formula	symmetry	theory	formation energy [eV per atom]
Hg₂STe	R3m, no. 160	r2SCAN+rVV10	-0.14